Calculated properties

- La3AuGa3Ge2 in P-62m, (10-10) surface, 12.6 Å film: r²SCAN mean NN distance 2.779 angstrom, vertical distance between the film's topmost and bottommost nuclei 11.64 angstrom, shortest interatomic distance 2.579 angstrom
- triclinic Pb3CdSn3Te7 in P1, No. 1, neutral Pb-on-Te antisite defect (site 4 of 7), 28-atom cell, chemical potentials of the pure elements: r2SCAN+rVV10+SOC (remark: doubtful: it includes the strain energy of another functional's geometry) formation energy E_f 1.60 eV
- hexagonal Ge5Si in P-62m, No. 189: r²SCAN V/N 22.3 Å³ per atom
- hexagonal Mg6YAg4 in P-6m2, No. 187, Au at the Mg position (4-fold site), 1/18 substitution: PBEsol D(E) averaged from about 0.4 eV below to about 0.4 eV above EF 0.425 states/eV per atom
- monoclinic PdSnTe4 in P21/c, No. 14: MS-B86bl D(E) averaged from about 0.4 eV below to about 0.4 eV above EF 0.526 states/eV per atom
- trigonal SrMgZn2Ge2 in P-3m1, No. 164, neutral Ge vacancy defect, 24-atom cell, chemical potentials of the pure elements: HSE06 (remark: doubtful: it includes the strain energy of another functional's geometry) formation energy E_f 1.33 eV
- trigonal RuCo2Ag(11-20) surface in P3m1, No. 156, 7.9 Å thick film: r²SCAN mean NN distance 2.456 angstrom, vertical distance between the film's topmost and bottommost nuclei 7.212 angstrom, shortest interatomic distance 2.328 angstrom
- Hf4IrAs in P4/mcc: PBEsol lowest q = 0 optical phonon frequency ν_opt (minus sign if imaginary) 72.30 cm^-1
- tetragonal ZrIn3(100) surface in I4/mmm, No. 139, 6.3 Å thick film: HSE06 work function φ 4.06 eV
- tetragonal ZrVGe in I4/mmm, No. 139, Hf at the vanadium position, 1/10 substitution: PBEsol substitutional energy 0.08 eV
- tetragonal ordered In0.25Al0.75P in P-4m2, No. 115, Ga at the Al position (site 1 of 2), 1/12 substitution: PET-OMat-S (machine-learned potential) substitutional energy 0.44 eV
- monoclinic GeBiSbTe4 in P21/m, No. 11: rSCAN (remark: doubtful: it includes the strain energy of another functional's geometry) heat of formation -0.14 eV atom⁻¹
- monoclinic ordered HfS0.5Se1.25Te0.25 in Pm, No. 6, neutral Te vacancy defect, 48 atoms/cell: rev-vdW-DF2 (remark: doubtful) net spin magnetization integrated over the cell 0.092 μB
- hexagonal TaNb3Cr3 in P6mm, No. 183: PET-OMat-S (machine-learned potential) bulk modulus 211 GPa
- monoclinic VTaO4(001) surface in P21/c, No. 14, 10.0 Å thick film: PBEsol magnetization M 0.33 Bohr magnetons per atom
- tetragonal LaAu5Ga2Sn in P4/mmm, No. 123: AM05 D(E) averaged from about 0.4 eV below to about 0.4 eV above EF 0.388 states/eV per atom
- orthorhombic ordered SnS0.5SeTe0.5 in Imm2, No. 44: MACE-MPA-0 (machine-learned potential) bulk modulus 30 GPa
- UCuSb2 in P4/nmm: rVV10 magnetization M 0.59 Bohr magnetons per atom
- monoclinic NaPb2O6I in P21/c, No. 14, F at the O position (site 3 of 3), 1/24 substitution: HSE06 computed maximum bandgap in the neighbourhood of the Fermi energy 1.754 eV, computed occupied-unoccupied gap 1.754 eV, net spin magnetization integrated over the cell 1 μB, largest local magnetic moment (spin contribution) 0.188 μB
- tetragonal Sc4RuCo(100) surface in I422, No. 97, 9.4 Å thick film: r2SCAN+rVV10 D(E) averaged from about 0.2 eV below to about 0.2 eV above EF 0.810 states/eV per atom
- monoclinic Ca3PbGe2O8 in C2, No. 5: PBEsol0 (remark: doubtful: the cell and its end members may not have kept one structure) energy relative to the composition-weighted average of Ca2GeO4 and Pb2GeO4 in their Fddd forms 9.749 meV per atom
- tetragonal MoIr6Ga in P4/mmm, No. 123: PBEsol heat of formation -0.27 eV atom⁻¹
- Hf3Ni2Zn9 in Immm, (010) surface, 9.1 Å film: PET-OMat-S (machine-learned potential) surface energy per unit area 1.35 J/m^2
- tetragonal WMo8 in I4/mmm, No. 139, neutral Mo vacancy defect (next to 8 Mo), 27 atoms/cell: r²SCAN mean radial displacement of the defect's first coordination shell (positive outward) -0.001 angstrom, largest host-atom relaxation distance 0.019 angstrom
- RuFeCoGa in F-43m: PBEsol single-crystal elastic constant C44 128.2 GPa, largest local magnetic moment (spin contribution) 2.737 μB, VRH Poisson's ratio 0.326
- rhombohedral CsLaTe2(11-20) surface in R-3m, No. 166, 9.4 Å thick film: r2SCAN+D3(BJ)-ATM ionization energy 4.42 eV
- CeTeCl, (001) film, about 8 Å thick, with O for the outermost Te: HSE06 (remark: doubtful) computed bandgap 2.43 eV
- tetragonal Nb4GaGe(101) surface in P4/mcc, No. 124, 8.0 Å thick film: optB88-vdW work function φ 4.18 eV
- Ge2Si in Cmc21, (100) surface, 11.8 Å film, hydrogen-capped: HSE06 electron affinity 3.15 eV
- rhombohedral In5Sn(10-10) surface in R32, No. 155, 8.2 Å thick film: HSEsol (remark: doubtful: it includes the strain energy of another functional's geometry) surface energy per unit area 0.46 J/m^2
- hexagonal UPdSn(10-10) surface in P63/mmc, No. 194, 8.5 Å thick film: r²SCAN magnetization M 0.94 Bohr magnetons per atom
- rhombohedral Bi3Se4 in R-3m, No. 166, Mg at the Bi position (site 1 of 2), 1/12 substitution: rVV10 D(E) averaged from about 0.4 eV below to about 0.4 eV above EF 0.390 states/eV per atom